Calculated properties

[AM05] ordered Mg0.5Hg0.5S (space group I-42d, No. 122), substitutional bromine on the sulfur site, on 1 of 16 sublattice sites (remark: doubtful: it includes the strain energy of another functional's geometry): ΔE_sub = 0.67 eV
[r²SCAN] CaNb2Ru3 (space group P4/mmm, No. 123): c33 = 211.4 GPa, c44 = 58.30 GPa, ν_H = 0.273, polycrystalline longitudinal sound velocity = 5.321 km/s, polycrystalline transverse sound velocity = 2.975 km/s, θ_D from the mean sound velocity = 381.7 K
[r²SCAN] HCuOF (space group P21/c, No. 14) (remark: doubtful): theoretical largest energy gap near the Fermi level = 1.849 eV
[PBEsol+DMFT] Ti3Ta3C4Si2 (space group P-3m1), neutral C vacancy (site 2 of 2), 48-atom cell: largest lasting magnetic moment of any d shell in the paramagnetic regime = 0.132 μB, largest equal-time local magnetic moment of any d shell = 1.591 μB